Simulation summary

crystal & symmetry & case & theory & remark & result \\
\hline
MnFeCo₂₀Ni₂ & Amm2 & - & PBEsol & doubtful & average DOS within approximately ±0.4 eV of the Fermi level 1.065 states/eV per atom; spin polarization P close to the Fermi level -32.14 %; maximum site-projected spin moment 2.277 μ_B \\
Ti₂Co₂SiGe & Pm & Pm order with 42% unlike pairs & HSE12s & - & average DOS within approximately ±0.4 eV of the Fermi level 0.474 states/eV per atom \\
BaLaAgS3 & Cmcm & - & r²SCAN & - & electron band mass 0.81 m0 \\
hafnium silicate & I4₁/amd & -0.5% biaxial strain in the (001) plane & MACE-MPA-0 (machine-learned potential) & - & E_strained − E_unstrained 0.682 meV/atom; ⟨σ∥⟩ (tension positive) -2.013 GPa \\
Pt₆GeSi₂ & Fmmm & +0.8% biaxial strain in the (001) plane & PET-OMAD-S (machine-learned potential) & - & volume 15.8 Å³ per atom \\
Ta₂Co₉Ni & P4/mmm & - & LDA & - & average DOS within approximately ±0.4 eV of the Fermi level 1.245 states/eV per atom; spin polarization P close to the Fermi level -28.26 %; maximum site-projected spin moment 1.501 μ_B \\
MnPd₄Pt & C2/m & +3% biaxial strain in the (001) plane & HSE06 & - & magnetization M 0.15 μB/atom \\
MgZn5S4Se2 & P3m1 & at 1 GPa & GW (G₀W₀@HSE06) & - & theoretical bandgap 3.32 eV \\